First-principles data

With DFT-PBE, we obtain for monoclinic lithium lanthanum oxide (LiLaO2) (P21/c) a net spin moment of 0.00 μB/atom.

Calculations on tetragonal Cs2Ag2BrCl5 (I4mm) with HSEsol yield a net spin moment of 0.00 μB/atom.

With DFT-PBE, we obtain for double perovskite Ca2AlNbO6 a net spin moment of 0.00 μB/atom.

With DFT-r2SCAN, we obtain for hexagonal Li4NiSn intermetallic (P6/mmm) a net spin moment of 0.00 μB/atom.

With DFT-PBE, we obtain for orthorhombic MgGa2SiN4 (Pmn21) a net spin moment of 0.00 μB/atom.

Calculations on trigonal Co2(OH)F3 (P-3m1) with r2SCAN+rVV10 yield a net spin moment of 0.00 μB/atom.

With r2SCAN+D4, we obtain for rhombohedral mercury nitride (Hg3N2) (R-3m) a net spin moment of 0.00 μB/atom.

With DFT-r2SCAN, we obtain for orthorhombic Pt5Al3 intermetallic (Pbam) a net spin moment of 0.00 μB/atom.

Calculations on monoclinic sodium chromium fluoride (NaCr2F6) (C2/c) with DFT-r2SCAN yield a net spin moment of 0.78 μB/atom.

With DFT-r2SCAN, we obtain for CaLa3Co3C3 (Imm2) a net spin moment of 0.00 μB/atom.

With DFT-r2SCAN, we obtain for tetragonal Li3Cu2ZnIn2 intermetallic (I-4m2) a net spin moment of 0.00 μB/atom.

Calculations on cubic BaTiO3 (Pm-3m) with DFT-HSE06 yield a net spin moment of 0.00 μB/atom.

Calculations on trigonal thallium sulfide (Tl2S) (P-3) with r2SCAN+rVV10 yield a net spin moment of 0.00 μB/atom.

With r2SCAN+rVV10, we obtain for triclinic ReO2Cl3 (P-1) a net spin moment of 0.00 μB/atom.

Calculations on monoclinic AgMg(SO4)2 (C2/m) with DFT-r2SCAN yield a net spin moment of 0.00 μB/atom.

With DFT-r2SCAN, we obtain for cubic Rb2UPoO6 (Fm-3m) a net spin moment of 0.00 μB/atom.

Calculations on cubic V6GaSn intermetallic (F4132) with DFT-PBE yield a net spin moment of 0.00 μB/atom.

With DFT-r2SCAN, we obtain for cubic sodium molybdenum fluoride (NaMoF6) (Fm-3m) a net spin moment of 0.12 μB/atom.

Calculations on orthorhombic titanium manganese platinum antimonide (TiMn2Pt3Sb3) (C222) with DFT-r2SCAN yield a net spin moment of 1.00 μB/atom.

Calculations on monoclinic Rb2GeSe3 (C2/m) with DFT-PBE yield a net spin moment of 0.00 μB/atom.

With DFT-r2SCAN, we obtain for tau-Co23B6 a net spin moment of 1.19 μB/atom.

With DFT-r2SCAN, we obtain for KLaEuF6 (P-6) (remark: the magnetic order is undecided) a net spin moment of 0.78 μB/atom.

With HSE06+D3, we obtain for PtBr2 (R-3m) a net spin moment of 0.00 μB/atom.

Calculations on tetragonal magnesium rhodium oxide (MgRh2O6) (P42/mnm) with DFT-r2SCAN yield a net spin moment of 0.00 μB/atom.

With r2SCAN+rVV10, we obtain for tetragonal Ag2Ba3O4Br (P4/mmm) a net spin moment of 0.00 μB/atom.

With DFT-r2SCAN, we obtain for tetragonal potassium indium iodide (KInI2) (P4/mmm) a net spin moment of 0.00 μB/atom.

Calculations on hexagonal KBi2O3Cl (P6mm) with r2SCAN+rVV10 yield a net spin moment of 0.00 μB/atom.

With DFT-r2SCAN, we obtain for rhombohedral KB3F9(BF4) (R3) a net spin moment of 0.00 μB/atom.

With DFT-HSE06, we obtain for orthorhombic cesium tantalum sulfide (Cs3TaS4) (Pnma) a net spin moment of 0.00 μB/atom.

With DFT-r2SCAN, we obtain for tetragonal lithium silver sulfide (Li2Ag4S3) (I-42m) a net spin moment of 0.00 μB/atom.

Calculations on orthorhombic barium copper oxide (BaCu3O4) (Cmmm) with DFT-r2SCAN yield a net spin moment of 0.00 μB/atom.

With DFT-r2SCAN, we obtain for Sr2Fe4GeP3 (Amm2) a net spin moment of 0.00 μB/atom.